{"formula": "orthorhombic Co3GeSi", "sg": "Cmcm", "case": "-1.6% biaxial strain in the (001) plane", "xc": "AM05", "magnetic moment [μB/atom]": 0.3}
{"formula": "orthorhombic Sn2Pd3Co5Sr4Ge6", "sg": "Fmm2", "xc": "DFT-r2SCAN", "remark": "doubtful", "magnetic moment [μB/atom]": 0.4}
{"formula": "MgV2O4", "sg": "Cmcm", "case": "spins alternating (010) planes", "xc": "BEEF-vdW", "magnetic moment [μB/atom]": 0.0}
{"formula": "MoCuO4-III", "sg": "P-1", "case": "+2% biaxial strain in the (001) plane, other dimensions held", "xc": "DFT-r2SCAN", "magnetic moment [μB/atom]": 0.2}
{"formula": "cubic TbTe", "sg": "Fm-3m", "case": "+2% biaxial strain in the (110) plane, other dimensions held", "xc": "LDA (VWN)", "magnetic moment [μB/atom]": 2.8}
{"formula": "rhombohedral Cr2Ti2HfN5", "sg": "R-3m", "xc": "BEEF-vdW", "remark": "not the ground state", "magnetic moment [μB/atom]": 0.4}
{"formula": "Co3PtPd3Al", "sg": "C2/c", "xc": "BEEF-vdW", "magnetic moment [μB/atom]": 0.7}
{"formula": "rhombohedral MnIn3Mg2S8", "sg": "R-3m", "case": "at 1 GPa", "xc": "DFT-PBEsol", "magnetic moment [μB/atom]": 0.3}